{"compound": "amorphous W65C35", "system": "melt-quenched", "method": "DFT (PBEsol)", "remark": "some light atoms bonded to each other; a learned potential made the glass", "DOS at the Fermi level [states/(eV atom)]": 0.47}
{"compound": "Os", "space_group": "P6₃/mmc", "system": "freestanding nanowire (growth direction [0001], diameter 1 nm), 24 atoms per unit cell", "method": "DFT (r2SCAN)", "remark": "magnetic here, unlike the bulk, perhaps spuriously; functionals differ widely on its moments", "N(EF) [states/(eV atom)]": 0.954}
{"compound": "Al6Re", "space_group": "Cmcm", "system": "randomly placed Al atoms on Re sites, 6.1 per 100 lattice sites, or 43% of the Re sites", "method": "DFT (PBEsol)", "remark": "the perfect host distorts too", "N(EF) [states/(eV atom)]": 0.37}
{"compound": "WC", "space_group": "P-6m2", "system": "randomly placed H atoms on C sites, 11.8 per 100 lattice sites, or 24% of the C sites", "method": "LDA on PBEsol geometries", "remark": "not fully relaxed", "N(EF) [states/(eV atom)]": 0.35}
{"compound": "CoAl", "space_group": "Pm-3m", "system": "randomly placed Co vacancies, 11.8 per 100 lattice sites, or 24% of the Co sites", "method": "r2SCAN on PBEsol geometries", "N(EF) [states/(eV atom)]": 0.37}
{"compound": "AlNi", "space_group": "Pm3̄m", "system": "isolated 1.07 nm thick (111) slab, 13 atomic layers, Al-terminated on both sides, ordered H adlayer of 7.1 atoms/nm² on the top surface", "method": "RPBE on rescaled r2SCAN geometries", "Fermi-level DOS normalized per conductor atom [states/(eV atom)]": 0.636}
{"compound": "Si₂Ti", "space_group": "Fddd", "system": "H atoms randomly occupying interstitial sites, c = 2.9/100 per lattice site", "method": "LDA on PBEsol geometries", "N(EF) [states/(eV atom)]": 0.35}
{"compound": "Ru2Si", "space_group": "Pnma", "system": "free-standing 0.43 nm diameter [100] nanowire, 6 atoms per repeat, as Ru4Si2", "method": "RPBE on rescaled r2SCAN geometries", "N(EF) [states/(eV atom)]": 0.887}
{"compound": "Rh", "space_group": "Fm3̄m", "system": "random substitution of rhodium by aluminum, c = 2.9/100 per lattice site", "method": "r2SCAN on PBEsol geometries", "N(EF) [states/(eV atom)]": 1.1}
{"compound": "Hf₂Si", "space_group": "I4/mcm", "system": "random substitution of silicon by hafnium, c = 6.2/100 per lattice site, or 19% relative to Si sites only", "method": "DFT (PBEsol)", "N(EF) [states/(eV atom)]": 0.61}
{"compound": "AlRh", "space_group": "Pm3̄m", "system": "freestanding nanowire (growth direction [111], diameter 0.81 nm), Al₁₀Rh₁₀ per period, 20 atoms in total", "method": "DFT (r2SCAN)", "N(EF) [states/(eV atom)]": 0.286}
{"compound": "AlRu", "space_group": "Pm3̄m", "system": "freestanding nanowire (growth direction [100], diameter 1.47 nm), Al₁₉Ru₁₉ per period, 38 atoms in total", "method": "RPBE on rescaled r2SCAN geometries", "remark": "functionals differ widely on its moments; another spin state competes", "N(EF) [states/(eV atom)]": 1.03}
{"compound": "amorphous Cu65N35", "system": "melt-quenched", "method": "DFT (PBEsol)", "remark": "some light atoms bonded to each other; partly a metal with trapped N2 molecules; its elements have begun to separate, so it may depend on the cell's size; not fully relaxed; a learned potential made the glass", "DOS at the Fermi level [states/(eV atom)]": 0.21}
{"compound": "Ru", "space_group": "P6₃/mmc", "system": "freestanding nanowire (growth direction [21̄1̄0], diameter 1.21 nm), 23 atoms per unit cell", "method": "RPBE on rescaled r2SCAN geometries", "remark": "functionals differ widely on its moments; its moments gain little, and may vanish with more k-points", "N(EF) [states/(eV atom)]": 1.31}
{"compound": "AlLi", "space_group": "Fd3̄m", "system": "disorder due to antisite defects, LRO parameter 0.00, ordered = 1, random = 0", "method": "LDA on PBEsol geometries", "remark": "a cell changed shape, which a film might not allow", "N(EF) [states/(eV atom)]": 0.32, "E − E_perfect per atom [eV atom⁻¹]": 0.082}
{"compound": "Co", "space_group": "P63/mmc", "system": "free-standing 0.86 nm diameter [10-10] nanowire, 24 atoms per repeat", "method": "DFT (PBEsol)", "remark": "a lower magnetic state may have been missed", "N(EF) [states/(eV atom)]": 1.32}
{"compound": "AlAu", "space_group": "P2₁/m", "system": "randomly distributed Al vacancies, c = 6.0/100 per lattice site, or 12% relative to Al sites only", "method": "DFT (PBEsol)", "remark": "the perfect host distorts too; a cell changed shape, which a film might not allow", "N(EF) [states/(eV atom)]": 0.26}
{"compound": "AlIr", "space_group": "Pm3̄m", "system": "isolated 0.85 nm thick (110) slab, 4 monolayers", "method": "RPBE on rescaled r2SCAN geometries", "N(EF) [states/(eV atom)]": 0.429}
{"compound": "NiSi", "space_group": "Pnma", "system": "freestanding nanowire (growth direction [100], diameter 0.77 nm), Ni₁₀Si₁₀ per period, 20 atoms in total", "method": "RPBE on rescaled r2SCAN geometries", "remark": "partly reconstructed from the ideal cut", "N(EF) [states/(eV atom)]": 0.589}
{"compound": "Mo₂N", "space_group": "I4₁/amd", "system": "randomly distributed Mo vacancies, c = 3.1/100 per lattice site, or 5% relative to Mo sites only", "method": "r2SCAN on PBEsol geometries", "remark": "the perfect host distorts too; even the perfect host changes shape in PBEsol, so it may not keep this structure", "N(EF) [states/(eV atom)]": 0.50}
{"compound": "Al₂Cu", "space_group": "I4/mcm", "system": "disorder due to antisite defects, LRO parameter 0.51, ordered = 1, random = 0", "method": "r2SCAN on PBEsol geometries", "remark": "the lattice partly rebuilt itself on relaxing; a cell changed shape, which a film might not allow", "N(EF) [states/(eV atom)]": 0.30, "E − E_perfect per atom [eV atom⁻¹]": 0.110}
{"compound": "NTa", "space_group": "P6̄m2", "system": "randomly distributed N vacancies, c = 5.9/100 per lattice site, or 12% relative to N sites only", "method": "r2SCAN on PBEsol geometries", "N(EF) [states/(eV atom)]": 0.18}
{"compound": "MoSi₂", "space_group": "I4/mmm", "system": "isolated 0.39 nm thick (001) slab, 3 atomic layers, Si termination top and bottom, bulk-truncated d12(Si–Mo) = 1.29 Å", "method": "DFT (r2SCAN)", "remark": "the relaxation wasn't fully converged; magnetic here, unlike the bulk, perhaps spuriously; functionals differ widely on its moments", "N(EF) [states/(eV atom)]": 0.601}
{"compound": "RuSi", "space_group": "Pm3̄m", "system": "disorder due to antisite defects, LRO parameter 0.51, ordered = 1, random = 0", "method": "DFT (PBEsol)", "remark": "the lattice partly rebuilt itself on relaxing; a cell changed shape, which a film might not allow", "N(EF) [states/(eV atom)]": 0.44, "E − E_perfect per atom [eV atom⁻¹]": 0.329}
{"compound": "NTa₂", "space_group": "P3̄m1", "system": "random substitution of nitrogen by oxygen, c = 3.0/100 per lattice site, or 9% relative to N sites only", "method": "LDA on PBEsol geometries", "N(EF) [states/(eV atom)]": 0.41}
{"compound": "CoSi₂", "space_group": "Fm3̄m", "system": "randomly distributed Co vacancies, c = 5.8/100 per lattice site, or 17% relative to Co sites only", "method": "r2SCAN on PBEsol geometries", "N(EF) [states/(eV atom)]": 0.28}
{"compound": "CoSi", "space_group": "P2₁3", "system": "isolated 0.66 nm thick (100) slab, 12 atomic layers thick, both Co/Si surface layers 1.32 Å above the subsurface Co/Si layer as cut", "method": "PBEsol on rescaled r2SCAN geometries", "remark": "functionals differ widely on its moments", "N(EF) [states/(eV atom)]": 0.809}
{"compound": "Al", "space_group": "Fm3̄m", "system": "random substitution of aluminum by phosphorus, c = 12.0/100 per lattice site", "method": "LDA on PBEsol geometries", "N(EF) [states/(eV atom)]": 0.39}
{"compound": "Ir", "space_group": "Fm3̄m", "system": "isolated 1.77 nm thick (110) slab, 13 monolayers", "method": "PBEsol on rescaled r2SCAN geometries", "N(EF) [states/(eV atom)]": 1.03}
{"compound": "Al₃Sc", "space_group": "Pm3̄m", "system": "disorder due to antisite defects, LRO parameter 0.90, ordered = 1, random = 0", "method": "r2SCAN on PBEsol geometries", "N(EF) [states/(eV atom)]": 0.38, "E − E_perfect per atom [eV atom⁻¹]": 0.065}
{"compound": "HfSi", "space_group": "Pnma", "system": "randomly distributed Si vacancies, c = 6.2/100 per lattice site, or 12% relative to Si sites only", "method": "LDA on PBEsol geometries", "N(EF) [states/(eV atom)]": 0.53}
{"compound": "Ta", "space_group": "Im-3m", "system": "randomly placed interstitial B atoms, 3.0 per 100 lattice sites", "method": "LDA on PBEsol geometries", "N(EF) [states/(eV atom)]": 1.2}